Simulation summary

non-crystalline HfO2 carrying 6.7 OH per nm² of surface, C atom (bonded to 3 H and N; one of 4 alike) of intact adsorbed SiH2(NMe2)2, at a coverage of 0.84/nm² by r²SCAN+rVV10 (remark: one small patch, and a learned potential made the glass) => minimum bond distance r_min(C–H) 1.09 Å, longest C-H bond distance 1.10 Å, C-N bond distance 1.48 Å, z coordinate relative to the highest non-hydrogen atom of the slab without adsorbate -0.6 Å
non-crystalline Al2O3 carrying 7.2 OH per nm² of surface, C atom (in C2H5Zn; bonded to 3 H and C) of the adsorbed product of the step O-H* + ZnEt2 → O-ZnEt* + C2H6, at a coverage of 0.90/nm² by r²SCAN+rVV10 (remark: one small patch, and a learned potential made the glass; the surface is metastable, as it has a lower form; the product may have lower forms) => minimum bond distance r_min(C–H) 1.09 Å, longest C-H bond distance 1.10 Å, C–C bond length 1.53 Å, z coordinate relative to the highest non-hydrogen atom of the slab without adsorbate 0.8 Å
clean β-Si3N4(0001) slab, C atom (bonded to 3 H and N; C-N 1.48 Å; one of 4 alike) of intact adsorbed ZrCp(NMe2)3, at a coverage of 0.67/nm² by r²SCAN+rVV10 (remark: the surface is metastable, as it has a lower form; partly dissociated, with a bond stretched by over 18%) => minimum bond distance r_min(C–H) 1.08 Å, longest C-H bond distance 1.09 Å, z coordinate relative to the highest non-hydrogen atom of the slab without adsorbate 1.8 Å
dimerized (100) surface of Si0.5Ge0.5 with (2×1) periodicity and one hydrogen atom adsorbed on each dimer atom, C atom (in CH3O; bonded to 3 H and O) of reacted HCHO (turned into CH3O (with H from the slab, on Si)), at a coverage of 0.82/nm² by r²SCAN+rVV10 (remark: one random arrangement of the alloy; other products may be lower) => minimum bond distance r_min(C–H) 1.09 Å, longest C-H bond distance 1.10 Å, C-O bond distance 1.42 Å, z coordinate relative to the highest non-hydrogen atom of the slab without adsorbate 1.8 Å